PBEsol gives the (100) surface plane of Ti-Co compound TiCo5 (Cmmm) (7.0 Å thick film) (remark: doubtful) an electron work function of 4.5 eV.
r2SCAN+rVV10 gives an indium substitutional on palladium (In_Pd) in Ba-Pd-Cu compound Ba8Pd3Cu (R-3m) (1 of 6 replaced) an energy of substitution of 1.1 eV.
PBEsol predicts that the La-Rh-Al compound LaRhAl5 (P4/mmm) has a density of electronic states g(E) within roughly 0.4 eV on either side of the Fermi level of 0.299 states/eV per atom.
r2SCAN+SOC predicts that the (11-20) surface plane of BaZn2Sb2 (barium zinc antimonide) (P-3m1) (9.1 Å thick film) has a valence band maximum below the vacuum level of 3.6 eV.
SevenNet-0 (machine-learned potential) predicts that a rhenium substitutional on zirconium (Re_Zr) (4-fold site) in Ge1 O8 Zr3 (I-42m) (1 of 12 replaced) has an energy of substitution of 6.8 eV.
r2SCAN predicts that a boron substitutional on germanium (B_Ge) in magnesium germanium diarsenide (MgGeAs2) (I-42d) (1 of 8 replaced) has an a-axis length of 5.935 angstrom, a length of lattice vector c of 10.84 angstrom, an average distance from the dopant site to its 4 nearest neighbors of 2.115 angstrom and a relative change in volume per atom of -3.138 %.
PBEsol predicts that the (010) surface plane of Sr-Pt-Cu-Al compound SrPtCuAl5 (Imm2) (10.9 Å thick film) has a density of electronic states g(E) within roughly 0.2 eV on either side of the Fermi level of 0.379 states/eV per atom.
r2SCAN predicts that SrIn2N2 (strontium indium nitride) (P63/mmc) has an a-axis length of 3.509 angstrom, a length of lattice vector c of 16.48 angstrom, a calculated density of 6.522 g cm⁻³, a mean distance to the closest neighbouring atom of 2.350 angstrom and a shortest interatomic contact of 2.279 angstrom.
LDA (VWN) predicts that C1 Hf5 N4 (I4/mmm) has a density of electronic states g(E) within roughly 0.2 eV on either side of the Fermi level of 0.279 states/eV per atom.
r2SCAN+SOC predicts that neutral platinum on the copper site (Pt_Cu) in Hf-Pt-Cu compound HfPt6Cu (P4/mmm) (pure-element reservoirs, 32-atom supercell) has a defect formation energy of 0.6 eV.
HSE06 gives the V-Rh-Pd compound V5Rh4Pd (P4/mmm) a bulk modulus K of 255 GPa.
r2SCAN gives a neutral Ag vacancy in Ag6Al (R-3) (28-atom cell, Al-rich) a defect formation energy of 0.7 eV.
HSE06 predicts that a (100) film of Pt8Al (about 8 Å thick ({110} on the underlying cubic axes), with Ni for the outermost Pt) has a density of electronic states g(E) within roughly 0.2 eV on either side of the Fermi level of 0.360 states/eV per atom, a spin polarisation in the vicinity of the Fermi level of -3.25 % and a largest local spin magnetic moment μ_spin of 1.462 μB.
BEEF-vdW gives Ge1 Pd1 Si1 Ti2 (Pmc21) a V/N of 16 Å³/atom.
PBEsol predicts that the (100) surface of GdCuGa3 (I4mm) (4.1 Å film) has an electron work function of 4.3 eV.
HSEsol gives Cd substituting for Al in Zr2InAl (I4/mmm) (1 in 8) a density of electronic states g(E) within roughly 0.4 eV on either side of the Fermi level of 0.523 states/eV per atom.
SCAN predicts that KAgCl3 (potassium silver chloride) (C2/c) (remark: doubtful: it includes the strain energy of another functional's geometry) has a formation energy from the elements of -1.2 eV atom⁻¹.
HSE06 gives the (010) surface of LiVF6 (C2/m) (10.8 Å film) a computed band gap of 4.6 eV.
rVV10 predicts that N substituting for O (3-fold site) in PdTeO3 (P21/m) (1 in 18) has a net μ_spin per cell of 1 μB and a largest local spin magnetic moment μ_spin of 0.358 μB.
r2SCAN predicts that the (10-11) surface plane of Ca-Ga-Al compound Ca4Ga2Al (R-3m) (13.1 Å thick film) has a density of electronic states g(E) within roughly 0.2 eV on either side of the Fermi level of 0.853 states/eV per atom.
HSE06 predicts that the (001) surface of Pb2SnS3 (Pmmn) (11.8 Å film) has a valence band maximum below the vacuum level of 4.5 eV.
MACE-MPA-0 (machine-learned potential) gives WCo2Al (P4/mmm) an isotropic shear modulus μ (Hill approximation) of 124.1 GPa, a Young's modulus (Voigt–Reuss–Hill average) of 321.3 GPa, an elastic stiffness constant C11 of 400.5 GPa, an elastic stiffness constant C12 of 169.2 GPa, an elastic stiffness constant C13 of 202.5 GPa and an elastic stiffness constant C33 of 396.1 GPa.
r2SCAN gives a neutral Be vacancy in BeCu2Cl4 (I-42m) (35-atom cell) a net μ_spin per cell of 2 μB and a largest local spin magnetic moment μ_spin of 0.184 μB.
HSE06 predicts that the Au-Ag compound Au3Ag2 (P4/m) has a density of electronic states g(E) within roughly 0.2 eV on either side of the Fermi level of 0.216 states/eV per atom.
HSE06 predicts that Rb2LiCrI6 (rubidium lithium chromium iodide) (P-3m1) has a V/N of 40 Å³/atom.
HSE06 predicts that the (100) surface of NbNi4 (Imma) (7.6 Å film) has an electron work function of 4.5 eV.
PET-MAD-S 1.6 (machine-learned potential) gives a neutral barium vacancy defect (Vac_Ba) (8-fold site) in Ba2Ti2O5 (barium titanium oxide) (P4/mmm) (pure-element reservoirs, 36-atom supercell) a defect formation energy of 3.3 eV.
HSE06 predicts that Hg4 Mg2 S2 Se1 Te3 (P1) has a formation energy from the elements of -0.6 eV atom⁻¹.
PBEsol+DMFT predicts that a carbon substitutional on oxygen (C_O) (6-fold site) in SrCu2O3 (strontium copper oxide) (Cmmm) (doped with 16.7% carbon) has a largest persistent d-electron local moment in the paramagnet of 0.495 μB and a highest instantaneous on-site magnetic moment of the d electrons of 0.905 μB.
r2SCAN predicts that a tin substitutional on indium (Sn_In) (site 1 of 3) in La-Rh-In compound La2RhIn8 (Cmmm) (1 of 24 replaced) has a density of electronic states g(E) within roughly 0.4 eV on either side of the Fermi level of 0.382 states/eV per atom.
r2SCAN+SOC predicts that a niobium substitutional on hafnium (Nb_Hf) in Hf-Au-Cu compound HfAuCu4 (F-43m) (1 of 4 replaced) has a density of electronic states g(E) within roughly 0.4 eV on either side of the Fermi level of 0.421 states/eV per atom.
PBEsol gives the Ti-Pt-Zn compound Ti4Pt5Zn (P4/mmm) a formation energy from the elements of -0.9 eV atom⁻¹.